Calculated properties

| Compound | System | Theory | Remark | S–T gap (E_singlet − E_triplet) [kJ/mol] |
|---|---|---|---|---|
| gaseous IrO(acac)(cod) | acac: acetylacetonate, cod: 1,5-cyclooctadiene | r2SCAN-D4//ωB97X-D3(BJ) | strong spin-orbit coupling is left out | 44.8 |
| gaseous Co((CH3)3CNH)(CO)3 | - | PBE0-D3(BJ)//ωB97X-D3(BJ) | a ground state's spin is unsure | 18.6 |
| gaseous Ni(EtCp)(HCOO) | - | ωB97M-V//ωB97X-D3(BJ) | the singlet is spin-contaminated, so the true gap may be twice this | 27.7 |